Computed values

- solid GaF$_{3}$ in R-3c, etch reaction GaF3(s) + 2 Hacnac(g) → GaF(acnac)2(g) + 2 HF(g) (acnac = 4-iminopent-2-en-2-olate): rev-vdW-DF2//r2SCAN+rVV10 (remark: only r2SCAN+rVV10 has a lab check's verdict) overall reaction energy per atom removed 1.25 eV
- a free-standing (111) film of 6 cation layers cut from monoclinic (P21/c) Hf0.5Zr0.5O2, Hf and Zr in alternate planes, bare, doped with 2 Gd for Hf and 1 O vacancy per 49 Å² cell, dopants in the second cation layer: r2SCAN+rVV10 (remark: not checked against measurements) solution energy (taking up bixbyite Gd2O3 and giving off monoclinic HfO2) 0.049 eV per Gd, change on doping in the vacuum-level step (face near the dopants minus far face) -0.79 eV
- amorphous phase of In-Ga-Zn-O with 1:3:6 cation stoichiometry, Ga atom (with a share of the trapped electrons; neighbours O at 1.88, 1.94, 1.98 and 2.15 Å; nearest metal In at 2.59 Å; 2.0 Å from the defect) at an O vacancy holding one H (charge -1; as H on metal; the missing O was bonded to 1 In, 1 Ga and 2 Zn; nearest metals Zn at 1.9 Å, Zn at 2.0 Å, Ga at 2.0 Å, In at 2.2 Å and Zn at 2.8 Å): HSE06 ΔSCF on r2SCAN geometries (remark: not checked against measurements; a learned potential made the glass; it may ionize in a larger cell; metals trap two of the electrons, and in HSE06 such forms are almost never as stable as charge +1; without the cell's charged background, about 0.2 eV higher per unit of positive charge) core-level Ga 2p binding-energy shift (relative to its element's mean in the defect-free film) -0.86 eV
- fourth TS on the aqueous pathway for HF$_{2}$⁻-induced Si–N bond cleavage in the Si(NH$_{2}$)$_{2}$(OH)–NHSiH$_{3}$ cluster representing silicon nitride, 4 further explicit waters, etchant at 1 mol/L, associative path; at this point: Si-N breaks: B3LYP-D4/C-PCM Si-N distance (bond to the leaving group) 2.474 Å, magnitude of the imaginary frequency 122 cm-1
- elementary step SiH$_{2}$I$_{2}$* → SiH$_{2}$I* + I* on δ-phase Ni$_{2}$Si(100) in the b < a < c axis setting (Ni termination) with Cl pre-adsorbed at 5.7 per nm², slab cell with a surface area of 1.05 nm²: harmonic transition-state theory on RPBE//rev-vdW-DF2 (remark: an adsorbed state may be short-lived; it may split as it lands) log10 of the forward rate constant in s⁻¹ (200 °C) 7.6, log10 of the forward rate constant in s⁻¹ (300 °C) 8.4, log10 of the forward rate constant in s⁻¹ (400 °C) 9.0
- (010)-oriented β-Ga$_{2}$O$_{3}$ with a hydroxylated surface (terminal OH: 5.8 × 10¹⁴ cm⁻², bridging OH: 5.8 × 10¹⁴ cm⁻²), surface O atom (bonded to Ga, and to Mo of the adsorbate; 1.7 Å below the adsorbate-free surface's top heavy atom) beside intact adsorbed MoF6, areal coverage of 0.73 per square nanometer: HSE06 ΔSCF on r2SCAN+rVV10 geometries (remark: its lab check passed, but had no case like this; at best metastable, as a reacted form is lower; a bond of the surface opens; less sure, as electrons probably drifted into a level that the hole pulls down) core-level O 1s binding energy (from the vacuum level of the adsorbate-free surface, calibrated to one measured line) 537.32 eV, core-level O 1s binding-energy shift (relative to the substrate's own line) 1.57 eV
- substitutionally Ge-doped MgZnO$_{2}$ (Pmc21, 12.5% of Mg sites, 2.6×10²¹ cm⁻³), periodically doped ordered alloy, neutral impurities, r2SCAN cell parameters from before doping, excluding SOC: TASK on r2SCAN geometries (remark: not checked against measurements; the host is distorted throughout the cell) theoretical gap between the doped cell's filled and empty bands (at the sampled k-points) 2.912 eV
- gas-phase adduct of W(NH$_{2}$)$_{3}$Cl$_{3}$ with NH$_{3}$ preceding protonolysis to W(NH$_{2}$)$_{4}$Cl$_{2}$ and HCl, multiplicity = 1: ωB97X-D3(BJ) H-Cl distance (bond that the reaction forms) 2.39 Å, H-Cl Mayer bond order (bond that the reaction forms) 0.03
- amorphous gallium zinc oxide with an atomic Ga:Zn ratio of 2:1, Ga atom (neighbours O at 1.82, 1.83 and 1.94 Å; H at 1.60 Å; nearest metal Zn at 2.79 Å; 1.6 Å from the defect) at an O vacancy holding two H (charge 0; as two H on metals; the missing O was bonded to 2 Ga and 2 Zn; nearest metals Ga at 2.2 Å, Ga at 2.4 Å, Zn at 2.5 Å, Zn at 2.6 Å and Ga at 3.6 Å): r²SCAN (remark: not checked against measurements; a learned potential made the glass; with the core hole its sign may differ) initial-state Ga 1s binding-energy shift (relative to its element's mean in the defect-free film) 0.18 eV, initial-state Ga 1s binding-energy shift (relative to the same atom without the defect) 0.06 eV
- Cl absorbed interstitially just under the Sc-terminated ScSi(010) surface, axes c < a < b, 1.7 Cl atoms/nm², most stable site 2.15–4.3 Å below the surface: RPBE on rescaled rev-vdW-DF2 geometries (remark: the same calculation in rev-vdW-DF2 missed its lab check on pure metals; metastable, as a structure with a displaced host atom lies over 1 eV lower) absorption energy (Cl taken from gaseous HCl minus ½ H2, negative if exothermic) 2.37 eV, energy relative to Cl on the surface 4.51 eV
- cluster-model (Si10, H-capped, (100)-like) edge SiH$_{2}$-Si bond under oxidation by H$_{2}$O$_{2}$ with HF in aqueous solution, 3 additional explicit water molecules, 1 M preassociated etchant, single-step oxidation: LC-ωPBE-D3(BJ)/SMD//B3LYP-D4 (remark: this method missed its lab check) Gibbs energy barrier at 25 °C (largest rise from the reactants or any minimum reached first) 142.2 kJ/mol, log10 of the Eyring rate per bond in s⁻¹ (25 °C, 1 mol/L of preassociated etchant) -12.1
- AlN(10-10) passivated with one NH$_{2}$ group on every outermost Al and one H atom on every outermost N, band of the less bonded N-H stretch of hydrogen-bonded NH2 bonded to Al (one mode per cell) at the reacting site after the step N-H* + HfCl4 → N-HfCl3* + HCl, 0.9 nm² per periodic cell: rev-vdW-DF2 (remark: the product may have lower forms) harmonic wavenumber 3463 cm-1
- amorphous In-Ga oxide (In:Ga = 2:1), O atom (bonded to 1 In and 2 Ga; 1.75 Å from the defect) at an O vacancy holding one H (charge +1; as H on metal; the missing O was bonded to 1 In and 2 Ga; nearest metals In at 1.6 Å, Ga at 1.9 Å, Ga at 3.2 Å, In at 3.2 Å and Ga at 3.3 Å): HSE06 on r2SCAN geometries (remark: such values missed their lab check; a learned potential made the glass; includes a lasting rearrangement of the glass) quadrupole coupling C_Q of ¹⁷O 5.90 MHz
- the gas-phase dissociative electron attachment e⁻ + YH(NMe2)2 → Y(NMe2)2 + H⁻: CCSD(T)//ωB97X-D3(BJ) (remark: not checked against measurements) thermochemical threshold energy at 0 K 2.32 eV
- otherwise clean adatom-reconstructed Ge(111)-2×2 surface, reaction I* + H* → HI(g) (recombinative desorption) at an adatom and the nearest rest atom (Ge-I and Ge-H), in-plane supercell area 1.66 nm²: HSE06-D3(BJ)//r2SCAN+rVV10 (remark: r2SCAN+rVV10 missed its lab check on barriers; no saddle was found) activation barrier 1.86 eV
- cubic SiC (3C, F-43m) with 3.7% of the carbon atoms replaced by indium (1.8×10²¹ cm⁻³), neutral dopants in a periodic supercell, undoped r2SCAN lattice parameters, without SOC: HSE06 on r2SCAN geometries (remark: not checked against measurements; unreliable, as the coarse k-mesh may polarize the carriers falsely; dopant states pin the Fermi level, so the carrier count is an estimate) spin splitting of the valence band edge (minority minus majority) 0.021 eV, spin splitting of the conduction band edge (minority minus majority) 0.131 eV
- first transition state in the aqueous cleavage of the Si-C bond of Si(OH)3-CH3 (a cluster model of a low-k organosilicate) by acid hydrolysis with H3O⁺, 2 further explicit waters, etchant at 1 mol/L, dissociative path; at this point: Si-C breaks and H transfer: B3LYP-D4/C-PCM Si-C distance (bond to the leaving group) 1.992 Å, magnitude of the imaginary frequency 565 cm-1
- bixbyite In2O3 in Ia-3, Mo on In's site next to a vacancy of In, on the In site with 6 O neighbours at a mean 2.19 Å and the In site with 6 O neighbours at a mean 2.19 Å, net spin 0 μB at charge +2 and 1 μB at charge +1, in a metastable form at charge +1: DD-r2SCAN + one-dimensional multiphonon theory with HSE06 coupling (remark: one charge is never the lowest (negative U); other routes probably dominate; such values missed their lab check badly, and real capture can be far faster) direct multiphonon capture cross-section at 300 K (electron capture at charge +2) 9.4e-17 cm²
- amorphous indium zinc oxide with an atomic In:Zn ratio of 5:1, O atom (bonded to 3 In; to 4 In without the defect; 2.94 Å from the defect) at an O vacancy with one H 3.4 Å away (charge -1; as H on metal; the missing O was bonded to 3 In and 1 Zn; the metals nearest to the vacant site are In at 1.7 Å, In at 2.0 Å, In at 2.4 Å, In at 2.5 Å and Zn at 3.7 Å): HSE06 on r2SCAN geometries (remark: such values missed their lab check; a learned potential made the glass; the structure isn't a minimum in HSE06; it may ionize in a larger cell; metals trap two of the electrons, and in HSE06 such forms are almost never as stable as charge +1) quadrupole coupling C_Q of ¹⁷O 4.14 MHz
- bare α-Al2O3(0001), ordered monolayer of the thiol C12H23F3S (R-SH → RS* + H*, R = 12,12,12-trifluorododecyl, H* on a surface anion): r2SCAN+rVV10 on rev-vdW-DF2 geometries (remark: this kind of calculation missed its lab check; at one density or more, protons moved, so the layer isn't quite the equation's product; at one density or more, includes a rearrangement of the surface; at one density or more, a surface atom has sunk, which raises the work function, and another form may be as low) packing density with the lowest energy per molecule (out of 2.56, 3.41 and 3.83) 3.83 molecules/nm²
- O vacancy with added F near the interface of monoclinic HfO$_{2}$(001) on amorphous SiO$_{2}$, 0.8 Å from interface 2, on the monoclinic HfO$_{2}$ side: r²SCAN (remark: one site in one model; not checked against measurements) binding energy (positive if bound) relative to a free F atom (charge +1 before and after) 7.39 eV, binding energy (positive if bound) relative to a free F atom (charge 0 before and after) 6.54 eV
- the gas-phase ion-pair formation e⁻ + SiEt(NMe2)2 → SiEt(NMe2)⁻ + NMe2⁺ (rearranged) + e⁻: B2GP-PLYP-D3(BJ)//ωB97X-D3(BJ) (remark: not checked against measurements) thermochemical threshold energy at 0 K 8.14 eV
- amorphous phase of In-Ga-Zn-O with 3:2:1 cation stoichiometry, O atom (bonded to 2 In and 1 Zn; 3.08 Å from the defect) at an O vacancy (charge +2; the missing O was bonded to 1 In, 1 Ga and 1 Zn; nearest metals Ga at 2.2 Å, In at 2.5 Å, Zn at 2.6 Å, In at 3.1 Å and Ga at 3.5 Å): r²SCAN (remark: such values missed their lab check; a learned potential made the glass) quadrupole coupling C_Q of ¹⁷O 3.82 MHz, field-gradient asymmetry η 0.88
- alpha-quartz silica in P3$_{2}$21, zirconium–oxygen complex (Zr$_\text{Si}$–O$_\text{i}$), spin-polarized, total moment 1 μB at charge state -1 and 0 μB at charge state -2, not the lowest-energy structure but a metastable one at charge state -1: r²SCAN (remark: such values missed their lab check) emission width at 0 K (electron capture at charge -1) 0.71 eV, emission width at 0 K (hole capture at charge -2) 0.55 eV
- the gas-phase ligand exchange TaBr5 + Al(N(CH3)2)3 → Ta(N(CH3)2)Br4 + Al(N(CH3)2)2Br: transition-state theory with Eckart tunneling on PBE0-D3(BJ)//ωB97X-D3(BJ) (remark: not checked against measurements; in ωB97M-V at 300 °C it's limited by collisions, so only an upper bound; overstated, as the saddle lies below the reactants) log10 of the rate constant in cm³ molecule⁻¹ s⁻¹ (100 °C, high-pressure limit) -9.7, log10 of the rate constant in cm³ molecule⁻¹ s⁻¹ (200 °C, high-pressure limit) -9.7, log10 of the rate constant in cm³ molecule⁻¹ s⁻¹ (300 °C, high-pressure limit) -9.6, log10 of the rate constant in cm³ molecule⁻¹ s⁻¹ (400 °C, high-pressure limit) -9.9
- GaAlAs$_{2}$ (P-4m2) with a substitutional Si concentration of 6.8×10²⁰/cm³ (6.25% of Ga lattice sites), periodically doped ordered alloy, neutral impurities, r2SCAN cell parameters from before doping, excluding SOC: TASK on r2SCAN geometries (remark: not checked against measurements) Fermi level above the conduction band edge (undoped host with as many electrons in rigid bands) 0.464 eV, density of states at the Fermi level (undoped host with as many electrons in rigid bands) 4.3e+21 per eV per cm³
- amorphous In-Zn oxide (In:Zn = 2:1), In atom (bonded to 5 O at 2.09 to 2.25 Å), defect-free, quenched sample 8: HSE06 on r2SCAN geometries (remark: such values missed their lab check, which had only other elements; a learned potential made the glass; the sign means little, as η is near 1) quadrupole coupling C_Q of ¹¹⁵In -232 MHz
- ZrSi$_{2}$ (zirconium disilicide) in Cmcm, randomly distributed substitutional Cl on Si sites, 5.9 defects per 100 lattice sites, i.e. 9% of the Si sublattice, static lattice, directionally averaged: r2SCAN + Kubo-Greenwood on PBEsol geometries residual resistivity 149 μΩ cm, residual resistivity per defect concentration 25 μΩ cm per % of sites
- single F atom inserted into amorphous WN, in one cell, at the highest saddle of the easiest endless path, with nearby atoms W 1.99, W 2.13, W 2.14, N 2.26, N 2.27 Å away, without zero-point energy: r²SCAN (remark: not checked against measurements; a cell of the glass isn't fully settled; the settled glass's own saddles weren't calculated, which makes the barrier unsure; a most stable site has a host atom moved to another place, and a lower one may have been missed; for H in metallic glasses such barriers are mostly above the measured ones; a learned potential made the glass) activation energy of diffusion 2.86 eV
- gaseous 2-C5F8, name: octafluoro-2-pentyne: G0W0@ωB97X-D3(BJ)//ωB97X-D3(BJ) binding energy of occupied level 7 (counted from the highest, with levels of like energy grouped) 17.7 eV
- atomic Br adsorbed on Si-terminated tetragonal WSi2(112) precovered with 14.5 Si per nm², 1.24 nm² cell: rev-vdW-DF2 (remark: the search may have missed a lower arrangement of the layer) shortest bond from adsorbate Br to surface Si 2.29 Å
- amorphous InGaZnO4 with 6.9 OH per nm², N atom (in C8H20N2OTa; bonded to 2 C and Ta) of the adsorbed product of the step O-Ta(NtBu)(NEt2)2* + H2O → O-Ta(NtBu)(NEt2)(OH)* + HNEt2 (earlier: Ta(NtBu)(NEt2)3 binds at O-H and loses NEt2 as HNEt2), coverage 0.86 per nm²: r2SCAN on r2SCAN+rVV10 geometries (remark: one small patch, and a learned potential made the glass; the surface is metastable, as it has a lower form; the product may have lower forms) Bader charge of N (ground state) -1.23 e, Bader charge of N (with the core hole, counting its charge) -1.17 e, adsorbate's gain of Bader electrons with the core hole (which overstates the charge transfer) 0.20